Calculated properties

crystal & symmetry & method & remark & mixing enthalpy with respect to F$\bar{4}$3m CuInAl$_{4}$O$_{8}$ and F$\bar{4}$3m CuInGa$_{4}$O$_{8}$ [meV/atom] \\
\hline
orthorhombic CuInAl$_{2}$Ga$_{2}$O$_{8}$ & Imm2, orthorhombic & DFT (LDA) & doubtful: it includes the strain energy of another functional's geometry & 4.884 \\
rhombohedral CuInAl$_{3}$GaO$_{8}$ & R3m, rhombohedral & hybrid DFT (HSE06) & doubtful: it includes the strain energy of another functional's geometry & 3.298 \\